When Fe2La2O3S2 in I4/mmm, #139 is calculated with r2SCAN meta-GGA, the computed band gap is 0.7 eV. When MnPdAu in Imm2 is calculated with r2SCAN meta-GGA, the formation energy is -0.4 eV/atom.